Crystal & Space group & System & Functional & Remark & Result \\
\hline
SnPtS2Se2 & P3m1, #156 & - & PBE+D3(BJ) & - & calculated E_gap (HOMO-LUMO) 0.079 eV \\
AlGe10Si & P1, #1 & dopant pair: middle & DFT (PBEsol) & - & calculated E_gap (HOMO-LUMO) 0.000 eV \\
Y3Sc5N8 & Cmm2, #35 & substitutional C on the N site (site 4 of 4), 12.5% C-doped & DFT (PBEsol) & - & calculated E_gap (HOMO-LUMO) 0.000 eV \\
InGa3Te4 & P3m1, #156 & substitutional As on the Te site (site 1 of 4), 25% As-doped & PBE+D3 & - & calculated E_gap (HOMO-LUMO) 0.000 eV \\
Ga5Al2As3Sb4 & R3m, #160 & - & PBEsol+D3 & - & calculated E_gap (HOMO-LUMO) 0.000 eV \\
ScIn3N4 & Pm-3m & C substituting for N (next to 4 In and 2 Sc), 25% C & DFT (PBE) & - & calculated E_gap (HOMO-LUMO) 0.000 eV \\
Mo4S2Se5Te & P3m1, #156 & substitutional P on the S site (site 1 of 2), 1 of 6 replaced & r2SCAN+D3(BJ) & - & calculated E_gap (HOMO-LUMO) 0.000 eV \\
zinc-blende indium arsenide & - & - & RPBE & - & calculated E_gap (HOMO-LUMO) 0.000 eV \\
TlIn3N4 & P3m1, #156 & substitutional Si on the N site (site 2 of 4), 25% Si-doped & DFT (PBEsol) & - & calculated E_gap (HOMO-LUMO) 0.000 eV \\
In4AsSb2P & Pm & neutral As-on-Sb antisite (site 2 of 2), 32-atom cell & HSEsol & - & calculated E_gap (HOMO-LUMO) 0.117 eV \\
Y2CoAgBi2 & R3m, #160 & - & SCAN & - & calculated E_gap (HOMO-LUMO) 0.194 eV \\
carbon & - & two-dimensional structure, biaxially strained in-plane by +2% & r2SCAN meta-GGA & - & calculated E_gap (HOMO-LUMO) 0.000 eV \\
AgSrN & P42/mmc & - & DFT-LDA & - & calculated E_gap (HOMO-LUMO) 0.000 eV \\
Sn2Si3Ge5 & I-4m2, #119 & substitutional Al on the Si site (site 2 of 2), 1 of 9 replaced & DFT-LDA & - & calculated E_gap (HOMO-LUMO) 0.000 eV \\
Al4TeSe2S & P3m1, #156 & substitutional Bi on the Se site (site 2 of 2), 1 of 8 replaced & PBEsol+D3 & - & calculated E_gap (HOMO-LUMO) 0.000 eV \\
GaAl2P2As & P3m1, #156 & neutral Cu interstitial, supercell size: 24 atoms & PBE+D3(BJ) & - & calculated E_gap (HOMO-LUMO) 0.000 eV \\
Sb4Se3Te3 & P-1, #2 & substitutional S on the Se site (6-fold site), 1 of 9 replaced & PBE+D3(BJ) & - & calculated E_gap (HOMO-LUMO) 0.088 eV \\
In3Ga3P5As & P3m1, #156 & - & DFT (PBE) & - & calculated E_gap (HOMO-LUMO) 0.086 eV \\
MnNiF4 & Cmmm & - & DFT (PBEsol) & not the ground state & calculated E_gap (HOMO-LUMO) 0.000 eV \\
Mo2STe3 & P3m1, #156 & substitutional Sb on the Te site (site 3 of 3), 16.7% Sb-doped & rev-vdW-DF2 & - & calculated E_gap (HOMO-LUMO) 0.000 eV \\
InGaAl2N4 & P-42m, #111 & neutral N antisite on the Al site, supercell size: 32 atoms & PBE0@PBE & doubtful & calculated E_gap (HOMO-LUMO) 2.171 eV \\
WMo3Se4Te4 & Pm, #6 & neutral Te vacancy defect (site 3 of 4), supercell size: 24 atoms & optB88-vdW & - & calculated E_gap (HOMO-LUMO) 0.170 eV \\
orthorhombic germanium monosulfide & Pnma, #62 & substitutional Li on the Ge site, 12.5% Li-doped & rev-vdW-DF2 & - & calculated E_gap (HOMO-LUMO) 0.000 eV \\
Al4P3As & Pm, #6 & neutral Al antisite on the P site (site 1 of 3), supercell size: 32 atoms & PBE0@PBE & - & calculated E_gap (HOMO-LUMO) 1.162 eV; total spin magnetic moment of the cell 2 μ_B; largest on-site spin moment 0.197 μ_B \\
pyrite-type ruthenium disulfide & Pa-3, #205 & neutral S antisite on the Ru site, supercell size: 24 atoms & DFT-LDA & - & calculated E_gap (HOMO-LUMO) 0.000 eV \\
zinc oxide & P6_3mc, #186 & substitutional Cu on the Zn site (site 1 of 2), 25% Cu-doped & r2SCAN meta-GGA & - & calculated E_gap (HOMO-LUMO) 0.000 eV \\
Sn2TiGeSe8 & P-4, #81 & substitutional Ga on the Sn site, 1 of 4 replaced & PBEsol0 & doubtful: the moment doesn't fit the electron count, so bands are partly filled on this k-mesh & calculated E_gap (HOMO-LUMO) 0.000 eV; total spin magnetic moment of the cell 0.746 μ_B; largest on-site spin moment 0.130 μ_B \\
MoSeTe & Cm, #8 & substitutional As on the Te site (site 4 of 4), 12.5% As-doped & DFT-LDA & - & calculated E_gap (HOMO-LUMO) 0.000 eV \\
CdHg3Zn2Te6 & P1 & neutral Hg interstitial, 24-atom cell & DFT (PBEsol) & - & calculated E_gap (HOMO-LUMO) 0.000 eV \\
ScSi2NbTe8 & Cm, #8 & neutral Si vacancy defect (next to 1 Nb and 3 Te), supercell size: 36 atoms & HSE06 hybrid DFT & doubtful: the step to a band edge, which was taken from another method's bands, may not hold here & calculated E_gap (HOMO-LUMO) 0.000 eV \\
diindium pentatelluride & Cmc2_1, #36 & substitutional Sn on the In site (site 1 of 2), 25% Sn-doped & optB88-vdW & - & calculated E_gap (HOMO-LUMO) 0.000 eV \\
Ca2AuN & P2_1/m, #11 & - & DFT-LDA & - & calculated E_gap (HOMO-LUMO) 0.000 eV \\